Simulation summary

## amorphous InGaZnO4 of low density (5.24 g/cm³), O atom (bonded to 1 In, 1 Ga and 2 Zn; to 1 In, 1 Ga and 1 Zn without the defect; 3.91 Å from the defect) at an O vacancy holding one H (charge +1; as H on metal; the missing O was bonded to 1 In and 2 Zn; nearest metals In at 1.9 Å, Zn at 2.2 Å, Zn at 2.3 Å, Zn at 3.3 Å and In at 4.1 Å)
r2SCAN results
remark: not checked against measurements; a learned potential made the glass; includes a lasting rearrangement of the glass; without the cell's charged background, about 0.2 eV higher per unit of positive charge; with the core hole its sign may differ
ΔEB(O 1s, initial state) with respect to the pristine-film O average: -0.15 eV
initial-state chemical shift of the O 1s XPS binding energy from the same atom's defect-free value: 0.09 eV

## polar orthorhombic (Pca21) ZrO2 with Si on 6.25% of the cation sites and Ce on 6.25% of the cation sites, stress-free, one quasi-random Zr28Si2Ce2O64 cell, single domain, axis 1 the long one and 3 along the polarization as counted from fluorite
r²SCAN+rVV10 results
remark: not checked against measurements
elastic tensor component C11: 297 GPa
elastic tensor component C22: 334 GPa
elastic tensor component C33: 335 GPa
elastic tensor component C23: 121 GPa
elastic tensor component C13: 98 GPa
elastic tensor component C12: 113 GPa

## gas-phase dissociation InHMe → InH + CH3
r²SCAN-D4//ωB97X-D3(BJ) results
remark: not checked against measurements
BDE at 0 K: 1.11 eV

## bare (0001)-oriented cobalt surface, surface Co atom (bonded to H and 9 Co, and to Si of the adsorbate; 0.1 Å above the adsorbate-free surface's top heavy atom; one of 4 alike) beside reacted Si2H6 (split into H4Si2 (on Co) and 2 × H (on Co)), adsorbate coverage of 1.19 per nm²
PBEsol ΔSCF on r²SCAN+rVV10 geometries results
remark: its lab check passed, but had no case like this; its calibration, in a metal, may not carry over; other products may be lower; about the mean of a spin-split line
Co 2p3/2 BE (vs. EF, one-point calibration to experiment): 778.30 eV

## excess oxygen atom in a-Ta50C25N25, one cell, most stable site, distances to neighboring Ta atoms 2.11, 2.13, 2.14 and 2.38 Å, without ZPE correction
PBEsol on rescaled r²SCAN geometries results
remark: not checked against measurements; a most stable site has a host atom moved to another place, and a lower one may have been missed; a learned potential made the glass
energy change per atom on dissolving from triplet O2 gas into the most stable site: -4.10 eV

## amorphous In-Ga-Zn oxide (In:Ga:Zn = 4:1:1), O atom (bonded to 2 In, 1 Ga and 1 Zn; 3.58 Å from the defect) at interstitial H (charge +1; as a hydroxyl; nearest metals In at 2.4 Å, In at 2.8 Å, In at 2.8 Å, In at 2.9 Å and Ga at 3.0 Å)
r2SCAN results
remark: such values missed their lab check; a learned potential made the glass
¹⁷O C_Q: -2.42 MHz
EFG tensor asymmetry: 0.63

## ScAl7N8 [Cm], interstitial Na, an ordered alloy, with the pure elements as reservoirs
rev-vdW-DF2 with HSE06 band edges results
remark: a lower state may be missing; not checked against measurements
formation energy with the Fermi level at midgap: 3.69 eV
ground-state defect charge for EF − EV = Eg/2: 1 e

## Mo3TlTe3 [P63/m], after r2SCAN structural relaxation
PBEsol + Boltzmann transport with a constant mean free path results
remark: the same calculation in r2SCAN missed its lab check; without dispersion, so weakly bound layers or chains may lie too far apart; its Fermi surface is small, so slight doping could change this greatly; so anisotropic that a polycrystal's value can lie far from the mean; numerically unsure, as it hardly conducts in one direction
apparent carrier density 1/(e·abs(⟨RH⟩)) at 295 K: 0.0233 ×10²² cm⁻³

## bare W(110), reaction Si(nBu)(OH)3 → C4H11O3Si* + H* (by C-H scission; Si(nBu)(OH)3 = butyltrihydroxysilane), 1.13 nm² cell
optB88-vdW//r²SCAN+rVV10 results
remark: r2SCAN+rVV10 missed its lab check on barriers; crowded by its periodic images
transition-state energy relative to the separated reactants: -0.95 eV

## m-Hf0.5Zr0.5O2 (space group P21/c) with substitutional Al at 3.12% of cation sites and F at 1.56% of anion sites, fully relaxed, single Zr16Hf15AlO63F SQS
LDA results
remark: not checked against measurements
pseudocubic short-axis length: 5.062 Å
intermediate pseudocubic lattice constant: 5.143 Å
max(apc, bpc, cpc): 5.237 Å

## bcc Mo Σ5 (310)[001] symmetrical tilt grain boundary containing Ti, occupying Mo lattice sites, 6.37 solutes per nm²
r2SCAN results
remark: the solute's site lies off the boundary plane
minimum Ti–Mo separation: 2.65 Å
closest Ti-Ti approach: 3.15 Å
titanium solute charge by Bader partitioning: 1.16 e
normal expansion relative to the clean grain boundary: -0.02 Å

## OH-covered amorphous SiO2 (4.1 nm⁻²), etch step (*O)2SiF2 + HF(g) → (*O)SiF3 + *OH (HF breaking the Si-O back bond), one Si at the site coordinated before the step to F at 1.58 and 1.58 Å and O at 1.59 and 1.61 Å, 1.45 nm² simulation cell
r²SCAN+rVV10 results
remark: one patch of a glass that a learned potential made; one site of one small amorphous model; the surface is metastable, as it has a lower form
Si-F separation at the saddle point (bond formed in the reaction): 2.00 Å
O-H separation at the saddle point (bond formed in the reaction): 1.12 Å
F-H separation at the saddle point (bond broken in the reaction): 1.26 Å
Si-O separation at the saddle point (bond broken in the reaction): 1.72 Å
lower bound on ν‡, the imaginary frequency at the saddle point: 627 cm-1

## gaseous GeH2I2⁻, doublet, anion of: diiodogermane
ωB97X-D3(BJ) results
centre-to-ligand Ge–H distance: 1.555 Å
centre-to-ligand Ge–I distance: 2.741 Å
H–Ge–H angle: 105 °
H-Ge-I bond angle: 98 °
I–Ge–I angle: 154 °

## wurtzite GaN, boron-vacancy pair (B_Ga–V_Ga), charge -1, spin 1, about C1 symmetry, nucleus: Ga with 4 N at 1.93 to 2.00 Å, 2.0 Å from the atom with the most spin
DD-PBE0 on HSE06 geometries results
remark: the isotropic part lacks core polarization
⁶⁹Ga isotropic hyperfine coupling: -45.4 MHz
⁶⁹Ga anisotropic hyperfine parameter b (A∥ = a + 2b): 1.47 MHz

## gas-phase dissociative electron attachment e⁻ + GeCl3(OPh) → GeCl3 + OPh⁻
ωB97M-V//ωB97X-D3(BJ) results
remark: not checked against measurements
reaction threshold energy from thermochemistry at 0 K: 0.62 eV

## otherwise H-terminated Si(001)-2×1, band of the rock of SiH2 bonded to Cl and Ge (one mode per cell) at the reacting site after the step SiH2Cl2(g) → SiH2Cl* + Cl* (at the two atoms of one dimer (bare Si and bare Ge)), computational cell 2.4 nm² in area
rev-vdW-DF2 results
remark: not checked against measurements; the product may have lower forms
per-cell infrared absorption intensity for light polarized normal to the surface: 0.0 km/mol